{"compound": "α-cristobalite SiO₂ (101) with silanol number α_OH = 4.9 nm⁻² (single silanols)", "system": "C atom (in C7H12HfNO2; bonded to 3 H and N; one of 2 alike) of the adsorbed product of the step O-Hf(C5H5)(NMe2)2* + H2O2 → O-Hf(C5H5)(NMe2)(OOH)* + HNMe2 (earlier: HfCp(NMe2)3 binds at O-H and loses NMe2 as HNMe2), surface concentration Γ = 0.61 nm⁻²", "method": "PBEsol ΔSCF on r2SCAN+rVV10 geometries", "remark": "not checked against measurements; the product may have lower forms", "core-level C 1s binding-energy shift (relative to C bonded to 3 H and N in gaseous HfCp(NMe2)3) [eV]": -0.01}